First-principles data

elementary step SiH4* → SiH3* + H* on Br-covered Mo(110) with 6.2 preadsorbed Br atoms per nm², in-plane cell area 1.12 nm² | harmonic transition-state theory on rev-vdW-DF2 (remark: this method missed its lab check on clean surfaces' barriers; an adsorbed state may be short-lived; it may split as it lands) | log₁₀ of the forward rate constant kf (s⁻¹) at 200 °C: 12.6 | log₁₀ of the forward rate constant kf (s⁻¹) at 300 °C: 12.7 | log₁₀ of the forward rate constant kf (s⁻¹) at 400 °C: 12.8
the reaction cyclo[C(CHCH3)CHCH(O)CHCH]* → cyclo[C(CCH3)CHCH(O)CHCH]* + H* on Ru(10-11) | harmonic transition-state theory on RPBE//rev-vdW-DF2 | log₁₀ of the forward rate constant kf (s⁻¹) at 200 °C: 9.4 | log₁₀ of the forward rate constant kf (s⁻¹) at 300 °C: 10.0 | log₁₀ of the forward rate constant kf (s⁻¹) at 400 °C: 10.5 | log10 kb (s⁻¹ per site, unit coverages) at 300 °C: 7.0
formation of C5H5* and SiCl2* from cyclo[CH(SiCl2)CHCHCHCH]* on silicon-terminated TiSi(210) (axis convention b < c < a) | harmonic transition-state theory on optB88-vdW//rev-vdW-DF2 (remark: the same calculation in rev-vdW-DF2 missed its lab check on barriers; the saddle has no imaginary mode on a rigid slab; the saddle is mainly another motion than the bond's breaking) | log₁₀ of the forward rate constant kf (s⁻¹) at 200 °C: 7.6 | log₁₀ of the forward rate constant kf (s⁻¹) at 300 °C: 8.3 | log₁₀ of the forward rate constant kf (s⁻¹) at 400 °C: 8.8 | log10 kb (s⁻¹ per site, unit coverages) at 300 °C: 6.5
cyclo[CCCHCHCH]* → CHCHCHCC* on the Al-terminated (100) slab of RuAl | harmonic transition-state theory on rev-vdW-DF2 (remark: this method missed its lab check on barriers) | log₁₀ of the forward rate constant kf (s⁻¹) at 200 °C: -5.1 | log₁₀ of the forward rate constant kf (s⁻¹) at 300 °C: -1.9 | log₁₀ of the forward rate constant kf (s⁻¹) at 400 °C: 0.4 | log10(k_rev/s⁻¹) at 300 °C: 9.4
conversion of surface-bound Al(CH3)3Cl and WOCl3 into surface-bound Al(CH3)2Cl and WO(CH3)Cl3 on W(110) | harmonic transition-state theory on optB88-vdW//rev-vdW-DF2 (remark: the same calculation in rev-vdW-DF2 missed its lab check on barriers; a bond is so stretched that an adsorbate may be little more than its pieces; the barrier may be far too high, as the path may not begin at the reactant's lowest pose; only an estimate, as no saddle converged; further bonds break past the saddle) | log10 of the forward rate coefficient in s⁻¹ per surface site at 200 °C, for unit coverages of the reactants: -17.5 | log10 of the forward rate coefficient in s⁻¹ per surface site at 300 °C, for unit coverages of the reactants: -11.9 | log10 of the forward rate coefficient in s⁻¹ per surface site at 400 °C, for unit coverages of the reactants: -8.0
the reaction CFCOH* → CFCO* + H* on Cu(111) | harmonic transition-state theory on r²SCAN+rVV10//rev-vdW-DF2 (remark: the same calculation in rev-vdW-DF2 missed its lab check on barriers) | log₁₀ of the forward rate constant kf (s⁻¹) at 200 °C: -0.8 | log₁₀ of the forward rate constant kf (s⁻¹) at 300 °C: 1.7 | log₁₀ of the forward rate constant kf (s⁻¹) at 400 °C: 3.5 | log10 kb (s⁻¹ per site, unit coverages) at 300 °C: 2.9 | base-10 logarithm of the reactive sticking coefficient at 300 °C: 0.0
the reaction Ti(N(CH3)2)2CpN* → Ti(N(CH3)2)2(Cp)* + N* on N/Ti-terminated TiN(100) | harmonic transition-state theory on RPBE//rev-vdW-DF2 (remark: a much lower path may exist; DFT didn't follow the whole path) | log₁₀ of the forward rate constant kf (s⁻¹) at 200 °C: -13.0 | log₁₀ of the forward rate constant kf (s⁻¹) at 300 °C: -8.6 | log₁₀ of the forward rate constant kf (s⁻¹) at 400 °C: -5.4 | log10 kb (s⁻¹ per site, unit coverages) at 300 °C: 5.3
the reaction Ni(CH3N(CH2)CH2CH(CH3)O)* → Ni* + CH3N(CH2)CH2CH(CH3)O* on Ni-terminated δ-Ni2Si(100) (axes b < a < c) | harmonic transition-state theory on rev-vdW-DF2 (remark: this method missed its lab check on barriers; the barrier may be too low, as DFT didn't follow the whole path; DFT didn't follow the whole path) | log₁₀ of the forward rate constant kf (s⁻¹) at 200 °C: 3.9 | log₁₀ of the forward rate constant kf (s⁻¹) at 300 °C: 5.5 | log₁₀ of the forward rate constant kf (s⁻¹) at 400 °C: 6.6 | log10 kb (s⁻¹ per site, unit coverages) at 300 °C: 3.8
the reaction Ti(CH3)2Cl2* + H* → Ti(CH3)Cl2* + CH4* on Al-terminated γ-TiAl(110) | harmonic transition-state theory on RPBE//rev-vdW-DF2 | log10 of the forward rate coefficient in s⁻¹ per surface site at 200 °C, for unit coverages of the reactants: -2.1 | log10 of the forward rate coefficient in s⁻¹ per surface site at 300 °C, for unit coverages of the reactants: 0.6 | log10 of the forward rate coefficient in s⁻¹ per surface site at 400 °C, for unit coverages of the reactants: 2.5
CHCHCC(a) → C2H2(a) + C2(a) at the Si-terminated CoSi2(111) surface | harmonic transition-state theory on RPBE//rev-vdW-DF2 | log₁₀ of the forward rate constant kf (s⁻¹) at 200 °C: 1.9 | log₁₀ of the forward rate constant kf (s⁻¹) at 300 °C: 3.8 | log₁₀ of the forward rate constant kf (s⁻¹) at 400 °C: 5.2 | log10 kb (s⁻¹ per site, unit coverages) at 300 °C: 5.0
the reaction CH2C(O)CHC(CH2)O* → CH2C(O)CHC(CH)O* + H* on Rh(111) | harmonic transition-state theory on RPBE//rev-vdW-DF2 | log₁₀ of the forward rate constant kf (s⁻¹) at 200 °C: 4.7 | log₁₀ of the forward rate constant kf (s⁻¹) at 300 °C: 6.3 | log₁₀ of the forward rate constant kf (s⁻¹) at 400 °C: 7.4 | log10 kb (s⁻¹ per site, unit coverages) at 300 °C: 7.6
the reaction TiCl* + H* → Ti* + HCl* on Si-terminated C54-TiSi2(111) | harmonic transition-state theory on RPBE//rev-vdW-DF2 | log10 of the forward rate coefficient in s⁻¹ per surface site at 200 °C, for unit coverages of the reactants: -10.8 | log10 of the forward rate coefficient in s⁻¹ per surface site at 300 °C, for unit coverages of the reactants: -6.6 | log10 of the forward rate coefficient in s⁻¹ per surface site at 400 °C, for unit coverages of the reactants: -3.7 | log10 kb (s⁻¹ per site, unit coverages) at 300 °C: 10.3
the reaction Ti(CH3)2Cp2* + H* → Ti(CH3)Cp2* + CH4* on Al-terminated Al3Ti(110) | harmonic transition-state theory on RPBE//rev-vdW-DF2 | log10 of the forward rate coefficient in s⁻¹ per surface site at 200 °C, for unit coverages of the reactants: 0.6 | log10 of the forward rate coefficient in s⁻¹ per surface site at 300 °C, for unit coverages of the reactants: 2.9 | log10 of the forward rate coefficient in s⁻¹ per surface site at 400 °C, for unit coverages of the reactants: 4.5 | log10 kb (s⁻¹ per site, unit coverages) at 300 °C: -4.5
the reaction cyclo[C(CHCH2)CHCHCHCH]* → cyclo[C(CHCH)CHCHCHCH]* + H* on Co(0001) | harmonic transition-state theory on optB88-vdW//rev-vdW-DF2 (remark: the same calculation in rev-vdW-DF2 missed its lab check on barriers) | log₁₀ of the forward rate constant kf (s⁻¹) at 200 °C: 8.0 | log₁₀ of the forward rate constant kf (s⁻¹) at 300 °C: 8.9 | log₁₀ of the forward rate constant kf (s⁻¹) at 400 °C: 9.6 | log10 kb (s⁻¹ per site, unit coverages) at 300 °C: 8.3
hydrogen loss from adsorbed HCO (HCO* → CO* + H*) on the Mo/Si-terminated (110) slab of tetragonal MoSi2 | harmonic transition-state theory on RPBE//rev-vdW-DF2 | log₁₀ of the forward rate constant kf (s⁻¹) at 200 °C: 6.1 | log₁₀ of the forward rate constant kf (s⁻¹) at 300 °C: 7.5 | log₁₀ of the forward rate constant kf (s⁻¹) at 400 °C: 8.5 | log10 kb (s⁻¹ per site, unit coverages) at 300 °C: 0.3
the reaction MoCl4* + SiH3* → MoCl3* + SiH3Cl* on Si-terminated Mo3Si(110) | harmonic transition-state theory on optB88-vdW//rev-vdW-DF2 (remark: the same calculation in rev-vdW-DF2 missed its lab check on barriers) | log10 of the forward rate coefficient in s⁻¹ per surface site at 200 °C, for unit coverages of the reactants: 5.1 | log10 of the forward rate coefficient in s⁻¹ per surface site at 300 °C, for unit coverages of the reactants: 6.4 | log10 of the forward rate coefficient in s⁻¹ per surface site at 400 °C, for unit coverages of the reactants: 7.4 | log10 kb (s⁻¹ per site, unit coverages) at 300 °C: 1.7
elementary step AlH(N(CH3)3)* → Al(N(CH3)3)* + H* over Pt(111) | harmonic transition-state theory on optB88-vdW//rev-vdW-DF2 (remark: the same calculation in rev-vdW-DF2 missed its lab check on barriers; a pose with a barely broken bond is lower; the saddle is mainly another motion than the bond's breaking) | log₁₀ of the forward rate constant kf (s⁻¹) at 200 °C: 12.3 | log₁₀ of the forward rate constant kf (s⁻¹) at 300 °C: 12.3 | log₁₀ of the forward rate constant kf (s⁻¹) at 400 °C: 12.4
reaction Co(tmeda)Cl* + Al(CH3)2Cl2* → Co(tmeda)(CH3)Cl* + Al(CH3)Cl2* on Al/Co-terminated CoAl(110), tmeda: tetramethylethylenediamine | harmonic transition-state theory on r²SCAN+rVV10//rev-vdW-DF2 (remark: the same calculation in rev-vdW-DF2 missed its lab check on barriers; the energy of spin polarization is rev-vdW-DF2's; a bond is so stretched that an adsorbate may be little more than its pieces; a pose with a barely broken bond is lower; may be too high, as its change with spin is borrowed; the barrier may be far too high, as the path may not begin at the reactant's lowest pose; only an estimate, as no saddle converged; the slab's lower magnetic state isn't used) | log10 of the forward rate coefficient in s⁻¹ per surface site at 200 °C, for unit coverages of the reactants: -18.2 | log10 of the forward rate coefficient in s⁻¹ per surface site at 300 °C, for unit coverages of the reactants: -12.9 | log10 of the forward rate coefficient in s⁻¹ per surface site at 400 °C, for unit coverages of the reactants: -9.3
elementary step CH2NH* → CHNH* + H* at the Al/Sc-terminated (111) surface of Al3Sc | harmonic transition-state theory on rev-vdW-DF2 (remark: this method missed its lab check on barriers) | log₁₀ of the forward rate constant kf (s⁻¹) at 200 °C: 7.2 | log₁₀ of the forward rate constant kf (s⁻¹) at 300 °C: 8.2 | log₁₀ of the forward rate constant kf (s⁻¹) at 400 °C: 8.9 | log10 kb (s⁻¹ per site, unit coverages) at 300 °C: 8.4 | base-10 logarithm of the reactive sticking coefficient at 300 °C: 0.0
NH3* → NH2* + H* on Si-terminated HfSi(210) (b < c < a) | harmonic transition-state theory on optB88-vdW//rev-vdW-DF2 (remark: the same calculation in rev-vdW-DF2 missed its lab check on barriers) | log₁₀ of the forward rate constant kf (s⁻¹) at 200 °C: 1.4 | log₁₀ of the forward rate constant kf (s⁻¹) at 300 °C: 3.3 | log₁₀ of the forward rate constant kf (s⁻¹) at 400 °C: 4.6 | log10 kb (s⁻¹ per site, unit coverages) at 300 °C: 5.2 | base-10 logarithm of the reactive sticking coefficient at 300 °C: -1.1
SiI(ads) + H(ads) → HI(ads) + Si(ads) on Si-terminated Mo5Si3(110) | harmonic transition-state theory on optB88-vdW//rev-vdW-DF2 (remark: the same calculation in rev-vdW-DF2 missed its lab check on barriers) | log10 of the forward rate coefficient in s⁻¹ per surface site at 200 °C, for unit coverages of the reactants: -5.7 | log10 of the forward rate coefficient in s⁻¹ per surface site at 300 °C, for unit coverages of the reactants: -2.3 | log10 of the forward rate coefficient in s⁻¹ per surface site at 400 °C, for unit coverages of the reactants: 0.0 | log10 kb (s⁻¹ per site, unit coverages) at 300 °C: 12.1
I abstraction from SiIN(C(CH3)(NCH3))(CH3)* by the Si-terminated IrSi(011) surface (lattice constants b < a < c) to give SiN(C(CH3)(NCH3))(CH3)* and I* | harmonic transition-state theory on rev-vdW-DF2 (remark: this method missed its lab check on barriers) | log₁₀ of the forward rate constant kf (s⁻¹) at 200 °C: 8.7 | log₁₀ of the forward rate constant kf (s⁻¹) at 300 °C: 9.5 | log₁₀ of the forward rate constant kf (s⁻¹) at 400 °C: 10.0 | log10 kb (s⁻¹ per site, unit coverages) at 300 °C: 8.5
the reaction SiO* → O* + Si* on Si-terminated MnP-type RhSi(011) (axes b < a < c) | harmonic transition-state theory on optB88-vdW//rev-vdW-DF2 (remark: the same calculation in rev-vdW-DF2 missed its lab check on barriers) | log₁₀ of the forward rate constant kf (s⁻¹) at 200 °C: -0.1 | log₁₀ of the forward rate constant kf (s⁻¹) at 300 °C: 2.2 | log₁₀ of the forward rate constant kf (s⁻¹) at 400 °C: 3.9 | log10 kb (s⁻¹ per site, unit coverages) at 300 °C: 12.7 | base-10 logarithm of the reactive sticking coefficient at 300 °C: 0.0
dissociation of adsorbed CH2OH into adsorbed CHOH and H on Mo/N-terminated β-Mo2N(001) | harmonic transition-state theory on rev-vdW-DF2 (remark: this method missed its lab check on barriers; the program warned about an electronic state) | log₁₀ of the forward rate constant kf (s⁻¹) at 200 °C: 6.9 | log₁₀ of the forward rate constant kf (s⁻¹) at 300 °C: 7.9 | log₁₀ of the forward rate constant kf (s⁻¹) at 400 °C: 8.7 | log10 kb (s⁻¹ per site, unit coverages) at 300 °C: 6.8